perovskite CaTiO3 with 4 Hf for Ti in 8 formula units, one quasi-random cell, stress-free, space group P1, pseudocubic axes a ≤ b ≤ c
functional: PBEsol
remark: the same calculation in r2SCAN+rVV10 missed its lab check; the cell is polar, so this may be a frozen ferroelectric's response
soft TO mode frequency for E ∥ a: 80 1/cm
soft-mode frequency ωs in the b direction: 191 1/cm
soft-mode frequency ωs in the c direction: 245 1/cm
ratio of the soft-mode dielectric strength to the ionic permittivity along a: 0.17
soft-mode fraction of the ionic dielectric tensor component ε_ion,bb: 0.10
c-axis soft-mode contribution normalized to the c-axis ionic dielectric constant: 0.07

Si(100)-(2×1) with two Cl per dimer, one on each dimer atom, reaction Ru(dmbd)(CO)3 → Ru(dmbd)(CO)2* + CO (Ru(dmbd)(CO)3 = tricarbonyl(2,3-dimethylbutadiene)ruthenium), lateral cell area: 1.18 nm²
functional: rev-vdW-DF2//r2SCAN+rVV10
remark: not checked against measurements
energy of the adsorbed products relative to the separated reactants: 1.16 eV
reaction energy from the separated reactants to the separated products: 1.32 eV
desorption energy of the gaseous by-product: 0.16 eV

adsorbed NH on clean TiN(100), associative (non-dissociative) adsorption at 0.86 nm⁻²
functional: RPBE
remark: a bond of the surface opens
min. d(N–Ti), adsorbate N to surface Ti: 1.72 angstrom

the reaction Al(dmap)Cl2* → Al(dmap)Cl* + Cl* on Al-terminated θ-CuAl2(001), dmap: 1-dimethylamino-2-propoxide
functional: optB88-vdW//rev-vdW-DF2
remark: the same calculation in rev-vdW-DF2 missed its lab check
activation barrier relative to the adsorbed reactant: 0.36 eV
transition-state energy relative to the gas-phase reactant: -1.61 eV

isolated system of one neutral cesium atom and one neutral gold atom, lowest electronic state found, head-on collision, vs. center-of-mass energy
functional: scalar-relativistic CCSD(T)
remark: not checked against measurements
classical turning point at 3000 eV: 0.574 angstrom

amorphous SiO2 with 4.1 OH/nm², reaction O-H* + MoO2Br2 → O-MoO2Br* + HBr at a full inhibitor layer of acetic acid (bound by AcOH + OH* → C2H3O2* + H2O; 3.4 per nm²), 1.45 nm² supercell, gas pressure 10 Pa
functional: transition-state theory on HSE06-D3(BJ)//r2SCAN+rVV10
remark: not checked against measurements; one patch of a glass that a learned potential made; the slab has a lower form; with estimated vibrations
log10 of the net rate per site in s⁻¹ at 250 °C, for this reaction in the absence of competing ones: -7.5
log10 of the net rate per site in s⁻¹ at 400 °C, for this reaction in the absence of competing ones: -6.1
log10 of the net rate per site in s⁻¹ at 550 °C, for this reaction in the absence of competing ones: -5.1

Ge:P (Fd-3m, [P] = 6.8×10²⁰ cm⁻³, 1.56% of Ge sites), periodic neutral impurities, r2SCAN lattice of the undoped host, spin-orbit coupling neglected, conduction band minimum taken at the L point
functional: HSE06 on r2SCAN geometries
remark: not checked against measurements
shift of the lowest split CBM level upon doping: -0.368 eV
spectral weight of the lowest level of the split conduction band edge: 14 %
energy shift on doping of the second-lowest component of the split conduction band minimum: -0.074 eV
spectral weight of the second-lowest CBM-derived level: 83 %

reaction Al(C2H5)(Cp)* → Al(C2H5)* + (Cp)* on Al/Ni-terminated NiAl(110)
functional: rev-vdW-DF2
remark: this method puts whole depositions too far uphill
reaction energy E_rxn, non-interacting separate adsorbates: -0.12 eV

loss of OH⁺ from gaseous TiF2(OH)2⁺ to leave neutral TiF2(OH)
functional: ωB97M-V//ωB97X-D3(BJ)
remark: not checked against measurements
D(0 K): 5.95 eV

Si dangling bond (Si₂O back-bonds) near the interface of SiO2 with Si0.75Ge0.25(001) strained to the Si lattice, 0.7 Å into the Si0.75Ge0.25 from interface 2, total charge 0, reaction: Si• + H2 → Si-H + H
functional: r2SCAN+rVV10 + transition-state theory with a kT/h prefactor
remark: one path at one site in one model; the released atom ends up bonded, not free; the same calculation in HSE06 missed its lab check
log10 of the ZPE-corrected forward rate constant in s⁻¹ at 125 °C: 9.1
log10 of the ZPE-corrected forward rate constant in s⁻¹ at 400 °C: 10.9
zero-point-corrected log10 of the reverse reaction rate in s⁻¹ at 125 °C: 8.7
zero-point-corrected log10 of the reverse reaction rate in s⁻¹ at 400 °C: 10.7

gas-phase dissociative ionization e⁻ + SeCl(NHMe) → Se(NHMe) + Cl⁺ + 2 e⁻
functional: PBE0-D3(BJ)//ωB97X-D3(BJ)
remark: not checked against measurements
thermochemical reaction threshold ΔE(0 K): 15.57 eV

gaseous HfCp, name: (cyclopentadienyl)hafnium
functional: B2GP-PLYP-D3(BJ)//ωB97X-D3(BJ)
remark: not checked against measurements; spin-contaminated; a ground state's spin is unsure
adiabatic ionisation energy: 5.93 eV